Calculated properties

Task: estimate the r2SCAN+D3(BJ) result for tetragonal O6RuSr2Ti [P4/mmm, no. 123] (P4/mmm-type order, 33% pairs of dissimilar atoms) (remark: doubtful: it includes the strain energy of another functional's geometry).
Answer: energy relative to the Fm-3m order 34.46 meV/atom

Task: estimate the HSE06 hybrid DFT result for GdAg2In [Pm-3m] (remark: doubtful: it includes the strain energy of another functional's geometry).
Answer: energy relative to the Fm-3m order 172.1 meV/atom

Q: What does HSE06 hybrid DFT give for cubic MgPd2Zn [Pm-3m, no. 221] (remark: doubtful: it includes the strain energy of another functional's geometry)?
A: The energy relative to the Fm-3m order is 6.825 meV/atom.

Q: What does HSE06 hybrid DFT give for tetragonal Hf6N2TiZr [P4/mmm, no. 123] (P4/mmm-type order, 67% pairs of dissimilar atoms) (remark: doubtful: it includes the strain energy of another functional's geometry)?
A: The energy relative to the Fm-3m order is -5.206 meV/atom.

Q: What does MACE-MPA-0 (machine-learned potential) give for tetragonal In2PdRh [P4/mmm, no. 123] (P4/mmm-type order, 33% pairs of dissimilar atoms)?
A: The energy relative to the Fm-3m order is -14.65 meV/atom.

Q: What does PET-OMat-S (machine-learned potential) give for tetragonal FeMnTi2 [P4/mmm, no. 123] (P4/mmm-type order, 33% pairs of dissimilar atoms)?
A: The energy relative to the Fm-3m order is -2.878 meV/atom.

Q: What does PET-OMat-S (machine-learned potential) give for tetragonal Ba2CoO6Os [P4/mmm, no. 123] (P4/mmm-type order, 33% pairs of dissimilar atoms)?
A: The energy relative to the Fm-3m order is 91.77 meV/atom.

Q: What does MS0 give for cubic AlCo2Zr [Pm-3m, no. 221] (remark: doubtful: it includes the strain energy of another functional's geometry)?
A: The energy relative to the Fm-3m order is 107.7 meV/atom.

Task: estimate the r2SCANh result for tetragonal Cs2I6InLu [P4/mmm, no. 123] (P4/mmm-type order, 67% pairs of dissimilar atoms) (remark: doubtful: it includes the strain energy of another functional's geometry).
Answer: energy relative to the Fm-3m order 81.83 meV/atom

Q: What does PET-OMAD-S (machine-learned potential) give for tetragonal GeHgSr2 [P4/mmm, no. 123] (P4/mmm-type order, 33% pairs of dissimilar atoms)?
A: The energy relative to the Fm-3m order is 58.48 meV/atom.

Task: estimate the r2SCAN meta-GGA result for tetragonal Cl6Cs2NaSc [P4/mmm, no. 123] (P4/mmm-type order, 33% pairs of dissimilar atoms).
Answer: energy relative to the Fm-3m order 97.38 meV/atom

Q: What does HISS give for tetragonal AlCrF6 [P4/mmm, no. 123] (P4/mmm-type order, 33% pairs of dissimilar atoms) (remark: doubtful: it includes the strain energy of another functional's geometry)?
A: The energy relative to the Fm-3m order is 22.16 meV/atom.

Q: What does MACE-MPA-0 (machine-learned potential) give for tetragonal Fe3Mn [P4/mmm, no. 123]?
A: The energy relative to the Fm-3m order is 4.186 meV/atom.

Task: estimate the DFT-LDA result for tetragonal Bi2HgSn [P4/mmm, no. 123] (remark: doubtful: it includes the strain energy of another functional's geometry).
Answer: energy relative to the Fm-3m order 29.04 meV/atom

Q: What does SOGGA give for tetragonal GaMgNi2 [P4/mmm, no. 123] (remark: doubtful)?
A: The energy relative to the Fm-3m order is 6.306 meV/atom.

Q: What does MACE-MPA-0 (machine-learned potential) give for tetragonal Ba2BiLuO6 [P4/mmm, no. 123] (P4/mmm-type order, 33% pairs of dissimilar atoms)?
A: The energy relative to the Fm-3m order is 71.65 meV/atom.

Q: What does SevenNet-l3i5 (machine-learned potential) give for tetragonal CrF6Ta [P4/mmm, no. 123] (P4/mmm-type order, 67% pairs of dissimilar atoms)?
A: The energy relative to the Fm-3m order is 93.85 meV/atom.

Task: estimate the DFT-LDA result for tetragonal HfIr2Sc [P4/mmm, no. 123] (remark: doubtful: it includes the strain energy of another functional's geometry).
Answer: energy relative to the Fm-3m order 6.263 meV/atom

Task: estimate the EAM (force field) result for Fe6PtNi [P4/mmm] (P4/mmm order with 33% unlike pairs) (remark: doubtful: it relaxed to a cell whose proportions differ from the given one's by over 8%).
Answer: energy relative to the Fm-3m order -75.76 meV/atom

Q: What does DFT (PBEsol) give for cubic Co2GeTi [Pm-3m, no. 221]?
A: The energy relative to the Fm-3m order is 164.6 meV/atom and the Poisson's ratio (Hill average) is 0.392.

Q: What does r2SCAN meta-GGA give for tetragonal Co6NiTi [P4/mmm, no. 123] (P4/mmm-type order, 33% pairs of dissimilar atoms) (remark: doubtful: it includes the strain energy of another functional's geometry)?
A: The energy relative to the Fm-3m order is -41.05 meV/atom.

Task: estimate the DFT-LDA result for tetragonal K2O6PoZr [P4/mmm, no. 123] (P4/mmm-type order, 33% pairs of dissimilar atoms) (remark: doubtful: it includes the strain energy of another functional's geometry).
Answer: energy relative to the Fm-3m order 61.37 meV/atom